{"compound": "Ba2CuAg", "space_group": "R3m, No. 160", "method": "r2SCAN+SOC", "enthalpy of formation [eV per atom]": -0.13}